Relaxed structures from a DFT study of the reaction Ni(CH2CHCH2)2* → Ni(CH2CHCH2)(CH2CHCH)* + H* on Ni/Si-terminated NiSi(111) precovered with 2.6 H per nm²

They can include metastable forms and reference structures, such as a clean host or a free molecule. Learned potentials proposed many of the starting structures, and made any amorphous part.

A slab (H3Ni42Si48), relaxed in rev-vdW-DF2 with the first 51 atoms held:
93
Lattice="12.2077 0 0 -3.6401 9.4845 0 0 0 25" pbc="T T F"
Si 10.925 0.632 6
Si 5.643 3.794 6
Si 0.36 6.955 6
Ni 10.224 2.833 6.214
Ni 4.942 5.995 6.214
Ni -0.341 9.156 6.214
Si 5.426 0.475 6.349
Si 0.144 3.637 6.349
Si 7.069 6.798 6.349
Si 1.746 1.488 6.425
Si 8.671 4.65 6.425
Si 3.389 7.811 6.425
Ni 3.874 2.291 6.56
Ni -1.409 5.453 6.56
Ni 5.516 8.614 6.56
Si 8.455 1.331 6.774
Si 3.172 4.492 6.774
Si -2.11 7.654 6.774
Ni 6.365 2.25 7.511
Ni 1.083 5.412 7.511
Ni 8.008 8.573 7.511
Ni -0.119 1.743 7.78
Ni 6.806 4.905 7.78
Ni 1.523 8.066 7.78
Si 9.998 2.662 8.517
Si 4.716 5.824 8.517
Si -0.567 8.985 8.517
Ni 2.372 1.702 8.731
Ni 9.297 4.863 8.731
Ni 4.015 8.025 8.731
Si 6.102 0.357 8.942
Si 4.499 2.505 8.866
Si 0.82 3.518 8.942
Si -0.783 5.667 8.866
Si 7.745 6.68 8.942
Si 6.142 8.828 8.866
Ni 8.229 1.16 9.077
Ni 2.947 4.321 9.077
Ni -2.336 7.483 9.077
Si 0.603 0.2 9.291
Si 7.528 3.361 9.291
Si 2.246 6.522 9.291
Ni 10.721 1.119 10.028
Ni 5.438 4.28 10.028
Ni 0.156 7.441 10.028
Ni 4.236 0.612 10.296
Ni -1.046 3.773 10.296
Ni 5.879 6.934 10.296
Si 2.147 1.531 11.033
Si 9.072 4.692 11.033
Si 3.789 7.854 11.033
Ni 6.723 0.562 11.241
Ni 8.349 6.891 11.239
Ni 1.424 3.731 11.267
Si 8.861 1.356 11.422
Si 3.573 4.514 11.432
Si -1.714 7.665 11.411
Si 5.162 2.375 11.464
Si -0.124 5.545 11.472
Si 6.804 8.708 11.455
Ni 0.374 0.007 11.583
Ni 7.308 3.196 11.618
Ni 2.023 6.332 11.582
Si -0.315 2.221 11.764
Si 6.61 5.388 11.767
Si 1.323 8.546 11.789
Ni -0.789 9.453 12.521
Ni 9.771 3.133 12.582
Ni 4.502 6.298 12.588
Ni -2.023 5.789 12.835
Ni 4.929 8.939 12.827
Ni 3.275 2.612 12.858
Si 6.545 0.222 13.638
Si 8.178 6.668 13.622
Ni 5.707 2.464 13.678
Si 1.225 3.44 13.668
Ni 0.442 5.674 13.682
Ni 7.372 8.842 13.679
Si 0.955 0.02 13.929
Ni -0.476 1.831 13.93
Ni 6.465 4.955 13.949
Si 2.579 6.363 13.944
Si 9.54 1.195 14.024
Si 7.853 3.012 13.966
Si 4.234 4.373 14.017
Si -1.069 7.547 14.024
Ni 1.132 8.162 13.977
Si 4.181 0.88 14.227
Si -1.158 4.116 14.264
Si 5.789 7.269 14.273
H 7.778 4.426 14.837
H -1.562 4.133 15.714
H 5.404 7.291 15.727
